DFT results

rock-salt NaCl was studied in hybrid DFT (HSE06), where its calculated band gap equals 6.65 eV. In the lab, it shows a band gap of 8.72 eV (from Wannier series limit, n=1 and 2 lines, optical exciton series).

Within r2SCAN+rVV10, double hexagonal close-packed La (spin-restricted) is found to have a formation energy of 0.00 eV/atom.